Simulation summary

Crystal & Space group & Case & Theory & Remark & Result \\
\hline
unsaturated bond on a Ge atom bonded to three other Ge atoms, close to the interface of GeO2 on Ge(001) & - & 1.5 Å into the Ge from interface 2, total charge 0, reaction: Ge-H + H2O → Ge-OH + H2 & RPBE & one path at one site in one model; not checked against measurements & initial-state energy E_IS referenced to the isolated neutral passivated dangling bond and H2O(g) 0.41 eV; transition-state energy relative to the isolated neutral passivated site and gas-phase H2O 2.10 eV \\
amorphous In-Ga-Zn oxide (In:Ga:Zn = 3:2:1) & - & Zn atom (bonded to 4 O; 3.51 Å from the defect) at an O vacancy (charge 0; the missing O was bonded to 2 In and 1 Ga; nearest metals In at 1.7 Å, In at 1.9 Å, Ga at 2.6 Å, Ga at 3.1 Å and Ga at 3.4 Å) & r2SCAN & such values missed their lab check; a learned potential made the glass & ⁶⁷Zn NMR quadrupolar coupling parameter C_Q 24.2 MHz; η (EFG) 0.10 \\
the reaction 4 HfCpCl3(g) + 4 SiH2I2(g) → HfSi2(s) + 3 HfCl4(g) + 2 SiI4(g) + 10 C2H2(g) + 4 H2(g) & - & - & rev-vdW-DF2 & this method missed its lab check, putting depositions too far uphill & electronic contribution to the reaction energy 24.52 eV; reaction free energy ΔG(T = 200 °C, p_i = 1 bar for each gas) 15.70 eV; reaction free energy ΔG(T = 300 °C, p_i = 1 bar for each gas) 14.09 eV; reaction free energy ΔG(T = 400 °C, p_i = 1 bar for each gas) 12.47 eV \\
amorphous InGaZnO_x (In/Ga/Zn molar ratio 1/1/2) & - & Zn atom (bonded to 5 O; 3.86 Å from the defect) at an O vacancy with one H 2.2 Å away (charge -1; as H on metal; the missing O was bonded to 2 Ga and 1 Zn; the metals nearest to the vacant site are Ga at 1.6 Å, Zn at 1.7 Å, Ga at 2.7 Å, Zn at 3.1 Å and Zn at 3.2 Å) & r2SCAN & not checked against measurements; a learned potential made the glass; metals trap two of the electrons, and in HSE06 such forms are almost never as stable as charge +1; includes a lasting rearrangement of the glass; without the cell's charged background, about 0.2 eV higher per unit of positive charge; with the core hole its sign may differ & initial-state Zn 1s core-level binding energy shift relative to the Zn average in the defect-free film -0.49 eV; initial-state Zn 1s core-level binding energy shift relative to the same atom in the defect-free structure -0.25 eV \\
clean Pt(111) & - & ordered monolayer of the phosphonic acid C6H7O3P (R-PO(OH)2 → RPO3* + H2, R = phenyl) & BEEF-vdW on rev-vdW-DF2 geometries & this kind of calculation missed its lab check & surface density that minimises the energy per adsorbed molecule (3.75, 4.28 and 5 compared) 3.75 molecules/nm² \\
clean Ir(100) surface after uptake of 13.6 S atoms/nm² & - & reaction H2S(g) → S(surface) + H2(g), 1.18 nm² cell & RPBE//r2SCAN+rVV10 & r2SCAN+rVV10 missed its lab check; a rebuilt layer, which a real surface needn't reach & average reaction energy from zero to this coverage -0.59 eV \\
the aqueous cleavage of the Si-H bond of Si(OH)3-H by NH2O⁻ & - & 3 further explicit waters, etchant at 1 mol/L, associative path & ωB97M-V/C-PCM//B3LYP-D4 & this method missed its lab check; the change with temperature is unreliable & log10(k_Eyring/s⁻¹) per bond at 80 °C with 1 mol/L etchant 2.8 \\
Si0.5Ge0.5(100)-(2×1), with one Cl on each dimer atom & - & surface Cl atom (bonded to Si of the adsorbate; 2.4 Å above the adsorbate-free surface's top heavy atom) beside reacted trisilylamine (split into ClH8NSi3 (with Cl from the slab, with no bond to the surface) and H (on Ge)), coverage 0.82 per nm² & r2SCAN on r2SCAN+rVV10 geometries & one random arrangement of the alloy; other products may be lower & Bader atomic charge q(Cl) in the electronic ground state -0.77 e; QTAIM charge of Cl in the presence of the core hole, including the hole's charge 0.01 e \\
IrAl & Pm-3m & free-standing 2 nm diameter [111] nanowire, 122 atoms per repeat, as Al61Ir61 & RPBE on rescaled r2SCAN geometries & not checked against measurements & excess energy with respect to bulk at 0 K 0.324 eV atom⁻¹; excess energy per unit nominal surface area at 0 K 1.89 J/m² \\
α-cristobalite SiO2(101) with 4.9 single silanols per nm² & - & O atom (in C3H9O5Si; bonded to C and Si; accepting an H bond from O; one of 2 alike) of the adsorbed product of the step O-SiMe(OMe)2* + O3 → O-Si(OMe)2(OOOMe)* (earlier: SiMe(OMe)3 binds at O-H and loses OMe as MeOH), coverage 0.61 per nm² & r2SCAN on r2SCAN+rVV10 geometries & the product may have lower forms & Bader atomic charge q(O) in the electronic ground state -1.40 e; QTAIM charge of O in the presence of the core hole, including the hole's charge -0.80 e; Bader electron gain ΔN of the adsorbate in response to core ionization (overestimates the transferred charge) 0.11; spread of the O 1s initial-state shifts across like atoms (highest minus lowest) 0.10 eV \\
product complex of the gas-phase ligand metathesis InF3 + Al(N(CH3)2)3 → In(N(CH3)2)F2 + Al(N(CH3)2)2F & - & singlet & ωB97M-V//ωB97X-D3(BJ) & not checked against measurements & ΔH(298 K) relative to separated reactants -327.2 kJ mol⁻¹ \\
a shorted capacitor of wurtzite Al0.67Sc0.33N (0001) between Pt(111) electrodes & - & 8 cation planes thick, ordered alloy with zigzag chains of the rarer cation, fcc Pt strained to fit the film, abrupt single-domain model, with Mo in place of the metal of the electrode's first plane at its top interface, polarized away from the top interface & RPBE on r2SCAN+rVV10 geometries & the same calculation in HSE06 missed its lab check; an electrode reconstructed & electron barrier height for polarization directed away from the interface 0.68 eV; E_C − E_F at the interface that the polarisation points towards 2.05 eV; φ_Bp at the interface where P points from the electrode into the film 2.40 eV; Φ_p (P pointing toward the interface) 1.02 eV \\